{"formula": "mitrofanovite Pt3Te4", "sg": "R-3m, No. 166", "case": "Pd replacing Pt (PdPt) (next to 6 Te), 16.7% Pd doping", "xc": "BEEF-vdW", "density of states within about 0.4 eV of the Fermi level [states/eV per atom]": 0.352}
{"formula": "Ge4 Si5 Sn3", "sg": "Pm, No. 6", "case": "As replacing Ge (AsGe) (next to 2 Ge and 2 Si), 1 out of 8", "xc": "HSE06 hybrid DFT", "density of states within about 0.4 eV of the Fermi level [states/eV per atom]": 0.115}